Calculated properties

When Co diffusion along the Σ7 (21-30)[0001] symmetric tilt grain boundary in hcp Ru is calculated with DFT (PBEsol) (remark: the same calculation in r2SCAN missed its lab check; may depend on the cell's width), the activation energy including any defect formation (along [0001]) is 2.27 eV, the activation energy in the easiest direction minus the bulk's is -2.93 eV and the activation energy in the easiest direction minus the bulk's, plus the segregation energy is -3.38 eV.